Simulation summary

[r2SCAN+rVV10//rev-vdW-DF2] H2O* → OH* + H* on Ru(0001) precovered with 0.6 cymene nm⁻², 1.59 nm² cell, cymene: p-cymene (remark: the same calculation in rev-vdW-DF2 missed its lab check on clean surfaces' barriers): transition-state energy relative to the adsorbed reactant = 0.66 eV, ETS − E(separately adsorbed products) = 1.20 eV
[RPBE//rev-vdW-DF2] CH2CHCO* → CHCHCO* + H* on Ni(111): transition-state energy relative to the adsorbed reactant = 0.52 eV
[r2SCAN+rVV10//rev-vdW-DF2] scission of SiH3CH3* into CH3* and SiH3* on Si-terminated MoSi2 (112) in its tetragonal form, precovered with 5.6 I atoms per nm², supercell area of 1.24 nm² (remark: the same calculation in rev-vdW-DF2 missed its lab check on clean surfaces' barriers; the surface itself rearranges; the barrier may be far too high, as the path may not begin at the reactant's lowest pose; the layer rearranges into a higher form than its reference, and a lower one may exist; the search may have missed a lower arrangement of the layer): transition-state energy relative to the adsorbed reactant = 2.27 eV, ETS − E(separately adsorbed products) = 2.02 eV
[optB88-vdW//rev-vdW-DF2] the reaction Ir(acac)3* → Ir(acac)2* + acac* on Ir(211) precovered with 5.5 CH3 per nm², 1.82 nm² cell, acac: acetylacetonate (remark: the same calculation in rev-vdW-DF2 missed its lab check on clean surfaces' barriers): transition-state energy relative to the adsorbed reactant = 2.53 eV, energy of the activated complex relative to the reactant in the gas phase = 1.18 eV